Simulation summary

crystal	system	method	remark	result
otherwise H-passivated (110) surface of Si	band of the torsion of SiH bonded to Si (mixed with the bend of H bonded to two Si; one mode per cell) at the reacting site after the step SiH2Cl* → SiH* + HCl(g) (at two bonded surface atoms (Si-SiH2Cl and Si-H)), 1.3 nm² cell	rev-vdW-DF2	not checked against measurements; the product may have lower forms	infrared intensity I_⊥ (per cell, field perpendicular to the surface plane) 1.6 km/mol
amorphous SiO2 slab bearing 4.1 OH per square nanometer of surface	band of the O-H stretch of hydrogen-bonded OH bonded to Si (one mode per cell) at the reacting site before the step O-H* + O-HfCl3* → (O)2HfCl2* + HCl (earlier: HfCl4 binds at O-H and loses Cl as HCl), 1.5 nm² cell	DFT (PBEsol)	not checked against measurements; one small patch, and a learned potential made the glass; rough, from few k-points	IR intensity per cell summed over both in-plane directions 1400 km/mol
hydroxylated (0001) surface of α-Al2O3 at a bridging OH coverage of 15.3 nm⁻²	band of the O-H stretch of weakly hydrogen-bonded OH bonded to two Al and Hf (2 modes per cell) at the reacting site after the step O-H* + O-HfCl3* → (O)2HfCl2* + HCl (earlier: HfCl4 binds at O-H and loses Cl as HCl), 1.4 nm² cell	r2SCAN+rVV10	not checked against measurements; the product may have lower forms	infrared intensity I_⊥ (per cell, field perpendicular to the surface plane) 45 km/mol
amorphous Si3N4 with 4.3 F and 4.3 NH per nm²	band of the antisymmetric Si-N stretch of NH bonded to two Si (mixed with the bend of NH bonded to two Si; one mode per cell), 1.2 nm² cell	DFT (PBEsol)	not checked against measurements; one small patch, and a learned potential made the glass; rough, from few k-points	IR intensity per cell summed over both in-plane directions 290 km/mol